Task: estimate the PBEsol ΔSCF on r2SCAN+rVV10 geometries result for a surface Ga atom (bonded to 3 N, and to O of the adsorbate; level with the adsorbate-free surface's top heavy atom) beside intact adsorbed O3 on bare GaN(10-10) (coverage 1.01 per nm²) (remark: its lab check passed, but had no case like this; at best metastable, as a reacted form is lower).
Answer: core-level Ga 2p3/2 binding-energy shift (relative to the substrate's own line) 0.42 eV